Calculated properties

Crystal & Space group & System & Theory & Remark & Result \\
\hline
Sc₅GaN₆ & P2/m & - & r²SCAN0 & - & calculated smallest direct gap 2.304 eV \\
ordered IrIn₀.₅Ga₀.₅ & P4/mmm & - & RPA@r²SCAN & - & energy of formation -0.32 eV per atom \\
SnTi₃S₈ & C2/m & - & rVV10 & - & energy of formation -1.16 eV per atom \\
MoSi₅Sn₆ & P3m1 & - & MACE-MPA-0 (machine-learned potential) & - & bulk modulus 66 GPa \\
Pb5HgSe3Te3 & P3m1 & - & hybrid DFT (HSE06) & - & energy of formation -0.43 eV per atom \\
WTaMoRu & P4mm & on the lattice of TiTaMoRu & MS0 & - & calculated band gap 0.00 eV \\
Zr₂CrN & P-3m1 & - & hybrid DFT (HSE06) & - & density of states within about 0.4 eV of the Fermi level 0.409 states/eV per atom; largest spin moment on one atom 4.312 μB \\
Ir₂PtNi & Pmmm & - & DFT (r2SCAN) & - & density of states within about 0.2 eV of the Fermi level 1.185 states/eV per atom; mean Fermi velocity 3.215 10⁵ m/s \\
SiH₄ & I-43m & - & SevenNet-0+D3(BJ) (machine-learned potential) & - & volume 11.1 Å³ per atom \\
TaNi₆Sn & P4/mmm & +2% biaxial strain in the (110) plane & DFT (r2SCAN) & without LO-TO splitting & top optical phonon 252 cm⁻¹ \\
AgMnO₂ & C2/m & -1% biaxial strain in the (100) plane & HISS & not the ground state & largest spin moment on one atom 3.513 μB; energy relative to the unstrained cell 1.926 meV/atom; mean in-plane stress, positive in tension -2.372 GPa \\
VFe2 & Immm & - & MACE-MPA-0 (machine-learned potential) & without LO-TO splitting & top optical phonon 220 cm⁻¹ \\